| crystal | space group | case | theory | result | measured |
|---|---|---|---|---|---|
| zircon-type scandium orthophosphate | - | - | r²SCAN+rVV10 | crystallographic density Dx 3.72 g/cm3; E_hull (compound itself excluded from the hull) -175 meV atom⁻¹; energy of cohesion 6.42 eV per atom | density 3.7 g/cm³ (tetragonal) |
| Li3AuO3 | P42/mnm | - | HSEsol | calculated lowest direct bandgap 3.99 eV; calculated energy gap including spin-orbit interaction 3.82 eV; crystallographic density Dx 6.13 g/cm3; E_hull (compound itself excluded from the hull) -21 meV atom⁻¹ | density 5.93 g/cm³ (powder, from unit cell) |
| BPO4 (boron orthophosphate) | C2221 | - | G0W0@r²SCAN, before the exciton | calculated fundamental gap from G0W0 without electron–hole interaction 10.75 eV | - |
| SBrCl3 | I-43m | - | r²SCAN+D4 | calculated lowest direct bandgap 2.84 eV | - |
| Ir2S2BrCl | Pmm2 | - | HSE06 hybrid DFT | calculated lowest direct bandgap 1.17 eV | - |
| PtLi2S3 | P-31m | - | r²SCAN+rVV10 | crystallographic density Dx 5.25 g/cm3; energy of cohesion 4.03 eV per atom | - |
| VAlLiO4 | Imma | - | r²SCAN+U | volume per atom 9.6 A^3/atom | - |
| K3Bi2O2F5 | Cmcm | no spin | r2SCAN meta-GGA | crystallographic density Dx 5.41 g/cm3; energy of cohesion 3.86 eV per atom | - |
| KN3 | C2/m | - | r²SCAN+rVV10 | heat of formation -0.22 eV per atom | KN3 (I4/mcm): formation enthalpy -0.33 kcal/mol |
| RbCaCl3 (rubidium calcium trichloride) | P4/mmm | - | r²SCAN+rVV10 | crystallographic density Dx 2.73 g/cm3; E_hull (compound itself excluded from the hull) 85 meV atom⁻¹; energy of cohesion 3.96 eV per atom | - |
| LuOF (lutetium oxide fluoride) | P21/c | - | r²SCAN+D4 | crystallographic density Dx 8.79 g/cm3; E_hull (compound itself excluded from the hull) -19 meV atom⁻¹ | - |
| Na2MnP2O7 (disodium manganese diphosphate) | C2/c | - | r²SCAN+U | magnetic moment 0.00 Bohr magnetons per atom | - |
| CrBrCl | Cmc21 | - | r²SCAN+rVV10 | largest local moment 3.42 μB; spontaneous magnetization 0.00 T; energetic preference for ferromagnetism over the lowest-lying alternative ordering -21 meV per magnetic atom | - |
| Tl2PdTe2 | Pbam | - | r²SCAN+rVV10 | bulk modulus B0 35 GPa | - |
| Cs2SiI6 | Fm-3m | - | HSE06, on r²SCAN+rVV10's cells | HSE06 gap pressure coefficient ∂Eg/∂p -230.3 meV per GPa | - |
| K2NiCoF6 | P4/mmm | - | r²SCAN+U fit to orders, Monte Carlo | Néel point from a spin-model fit to magnetic orders 167 K | - |